First-principles data

| crystal | symmetry | method | result |
|---|---|---|---|
| orthorhombic CaLa₃Te₄ | Cmmm, No. 65 | r²SCAN+rVV10 | elastic stiffness C11 91.4 GPa; elastic stiffness C12 13.1 GPa; elastic stiffness C13 62.4 GPa; elastic stiffness C22 141 GPa; elastic stiffness C23 12.5 GPa; elastic stiffness C33 90.7 GPa |
| tetragonal V₅P₄ | I4/m, No. 87 | r2SCAN | elastic stiffness C16 11.9 GPa |
| tetragonal RhPdSn₄ | P4/mmm, No. 123 | r2SCAN | elastic stiffness C11 144 GPa; elastic stiffness C12 79.3 GPa; elastic stiffness C13 78.0 GPa; elastic stiffness C33 139 GPa; elastic stiffness C44 33.8 GPa; elastic stiffness C66 31.1 GPa |
| tetragonal C₁₂H₁₂Ag₂N₈Zn | P4̄2₁c, No. 114 | r²SCAN+rVV10 | elastic stiffness C11 46.2 GPa; elastic stiffness C12 10.1 GPa; elastic stiffness C13 16.2 GPa; elastic stiffness C33 27.7 GPa; elastic stiffness C44 11.0 GPa; elastic stiffness C66 8.0 GPa |
| tetragonal Ca₄MgAg₃ | P4/mmm, No. 123 | r2SCAN | elastic stiffness C11 54.3 GPa; elastic stiffness C12 23.3 GPa; elastic stiffness C13 28.3 GPa; elastic stiffness C33 48.3 GPa; elastic stiffness C44 13.3 GPa; elastic stiffness C66 9.9 GPa |
| monoclinic MnV₂S₄ | C2/m, No. 12 | r2SCAN | elastic stiffness C11 124 GPa; elastic stiffness C12 34.3 GPa; elastic stiffness C13 41.3 GPa; elastic stiffness C22 162 GPa; elastic stiffness C23 49.8 GPa; elastic stiffness C33 145 GPa |
| Ti2Co3In | P-3m1 | r2SCAN | elastic stiffness C11 287 GPa; elastic stiffness C12 98.7 GPa; elastic stiffness C13 93.9 GPa; elastic stiffness C33 282 GPa; elastic stiffness C44 86.9 GPa; elastic stiffness C14 12.8 GPa |
| monoclinic Ti₃TaFe | C2/m, No. 12 | r2SCAN | elastic stiffness C11 229 GPa; elastic stiffness C12 87.4 GPa; elastic stiffness C13 108 GPa; elastic stiffness C22 218 GPa; elastic stiffness C23 93.7 GPa; elastic stiffness C33 190 GPa |
| triclinic La₃RuPd | P1̄, No. 2 | r2SCAN | elastic stiffness C44 13.9 GPa; elastic stiffness C55 17.1 GPa; elastic stiffness C66 19.3 GPa; elastic stiffness C14 0.5 GPa; elastic stiffness C15 6.7 GPa; elastic stiffness C16 -0.7 GPa |
| tetragonal YScSb | P4/nmm, No. 129 | r2SCAN | elastic stiffness C11 121 GPa; elastic stiffness C12 57.0 GPa; elastic stiffness C13 37.5 GPa; elastic stiffness C33 154 GPa; elastic stiffness C44 43.2 GPa; elastic stiffness C66 66.9 GPa |
| cubic TiNbMo₂ | Fm3̄m, No. 225 | r2SCAN | elastic stiffness C11 291 GPa; elastic stiffness C12 157 GPa; elastic stiffness C44 26.6 GPa |
| cubic SrRu₄As₁₂ | Im3̄, No. 204 | r2SCAN | elastic stiffness C11 243 GPa; elastic stiffness C12 76.6 GPa; elastic stiffness C44 74.8 GPa |
| Rh4CuGa5 | P4/mmm | r2SCAN | elastic stiffness C11 277 GPa; elastic stiffness C12 147 GPa; elastic stiffness C13 148 GPa; elastic stiffness C33 254 GPa; elastic stiffness C44 77.9 GPa; elastic stiffness C66 69.2 GPa |
| triclinic K₃GeO₃(NH₂) | P1̄, No. 2 | r2SCAN | elastic stiffness C44 18.7 GPa; elastic stiffness C55 18.8 GPa; elastic stiffness C66 15.7 GPa; elastic stiffness C14 -6.9 GPa; elastic stiffness C15 -2.6 GPa; elastic stiffness C16 3.6 GPa |
| tetragonal Ca₂PdPt₃Al₄ | P4̄m2, No. 115 | r2SCAN | elastic stiffness C11 137 GPa; elastic stiffness C12 80.0 GPa; elastic stiffness C13 106 GPa; elastic stiffness C33 143 GPa; elastic stiffness C44 34.2 GPa; elastic stiffness C66 10.0 GPa |
| monoclinic Cr₂TiO₈ | C2/c, No. 15 | r²SCAN+rVV10 | elastic stiffness C11 50.1 GPa; elastic stiffness C12 12.1 GPa; elastic stiffness C13 25.2 GPa; elastic stiffness C22 15.5 GPa; elastic stiffness C23 3.1 GPa; elastic stiffness C33 44.5 GPa |
| Ca8MgAu2 | C2/m | r2SCAN | elastic stiffness C46 0.6 GPa |
| CaRhZn | Imma | r2SCAN | elastic stiffness C44 40.7 GPa; elastic stiffness C55 50.0 GPa; elastic stiffness C66 27.8 GPa |
| monoclinic silicon diphosphate | - | r2SCAN | elastic stiffness C44 93.8 GPa; elastic stiffness C55 77.0 GPa; elastic stiffness C66 60.5 GPa; elastic stiffness C15 -2.0 GPa; elastic stiffness C25 -7.7 GPa; elastic stiffness C35 -3.2 GPa |
| La3Mg2In | P4/mmm | r2SCAN | elastic stiffness C11 47.5 GPa; elastic stiffness C12 32.3 GPa; elastic stiffness C13 30.2 GPa; elastic stiffness C33 40.0 GPa; elastic stiffness C44 34.0 GPa; elastic stiffness C66 34.6 GPa |
| orthorhombic NbFeCo | Imma, No. 74 | r2SCAN | elastic stiffness C44 108 GPa; elastic stiffness C55 94.4 GPa; elastic stiffness C66 76.2 GPa |
| orthorhombic Y₂FeIrO₇ | Imma, No. 74 | r²SCAN+U | elastic stiffness C11 316 GPa; elastic stiffness C12 124 GPa; elastic stiffness C13 125 GPa; elastic stiffness C22 328 GPa; elastic stiffness C23 121 GPa; elastic stiffness C33 331 GPa |
| monoclinic ordered Sn₀.₅Ge₀.₅Te | Pm, No. 6 | r²SCAN+rVV10 | elastic stiffness C44 13.2 GPa; elastic stiffness C55 12.4 GPa; elastic stiffness C66 48.1 GPa; elastic stiffness C15 4.7 GPa; elastic stiffness C25 4.2 GPa; elastic stiffness C35 5.2 GPa |
| GaTaO4 | C2/m | r2SCAN | elastic stiffness C11 259 GPa; elastic stiffness C12 145 GPa; elastic stiffness C13 135 GPa; elastic stiffness C22 294 GPa; elastic stiffness C23 139 GPa; elastic stiffness C33 307 GPa |